Calculated properties

Crystal  Symmetry  Case  Functional  Remark  Formation enthalpy [eV atom⁻¹]  observed
SnS2  I-42d  -  PET-OMat-S (machine-learned potential)  -  -0.33  SnS2 (P-3m1): formation enthalpy = -154 kJ/mol, or -0.532 eV/atom (298 K)
LaMoN3  P21/m  -  PET-OMAD-S (machine-learned potential)  -  -0.83  -
LaYSbO2  I4mm  -  HSE06 hybrid DFT  doubtful: it includes the strain energy of another functional's geometry  -2.84  -
Cs2KRbMg2Cd2Sb4  Fmm2  -  MACE-MPA-0 (machine-learned potential)  -  -0.49  -
Rh2PtIn  I4/mmm  -  HSE06 hybrid DFT  doubtful: it includes the strain energy of another functional's geometry  -0.32  -
La2AlSi  P21/m  -  r²SCAN+SOC  doubtful: it includes the strain energy of another functional's geometry  -0.66  -
Mn2Co  I41/amd  -  DFT (PBEsol)  not the ground state; doubtful  -0.03  -
ScGa2N3  Cmc21  -  DFT-LDA  doubtful: it includes the strain energy of another functional's geometry  -1.19  -
Zr8GaCo3  P422  -  DFT-LDA  doubtful: it includes the strain energy of another functional's geometry  -0.29  -
KSrBi  P63/mmc  -  r2SCAN meta-GGA  -  -0.88  -
MnNi5Zn6  Immm  -  DFT (PBEsol)  -  -0.20  -
NiSbO4  I41md  -  rMS-RPBEl  doubtful: it includes the strain energy of another functional's geometry  -0.99  -
BaSbO3  C2/m  -  rVV10  doubtful: it includes the strain energy of another functional's geometry  -2.23  -
CoPt3Ni2Cu2Al8  I4mm  -  MACE-MPA-0 (machine-learned potential)  -  -0.65  -
VB3  R-3m  -  r2SCAN meta-GGA  -  -0.53  -
MgHgTe2  Pmn21  -  DFT (PBEsol)  -  -0.47  -
Fe6In2SnPb3  Imm2  -  r2SCAN meta-GGA  not the ground state  0.21  -
TaMoS2Se2  Pmc21  2D sheet, 1L  r²SCAN+D3(BJ)  -  -0.91  -
Cu2HfSe3  P21/m  -  HSE06+D3(BJ)  doubtful: it includes the strain energy of another functional's geometry  -0.80  -
LaYTa2O8  C2  -  DFT-LDA  doubtful: it includes the strain energy of another functional's geometry  -3.60  -
CaCu2As2  P4/nmm  -  r2SCAN meta-GGA  -  -0.58  -
YScAlInN4  P2/m  -  r2SCAN meta-GGA  -  -1.29  -
Co8Si  I4/mmm  -  optPBE-vdW  doubtful: it includes the strain energy of another functional's geometry  -0.08  -
MgCoCuO3  Pmn21  -  HSE06 hybrid DFT  doubtful: it includes the strain energy of another functional's geometry  -1.61  -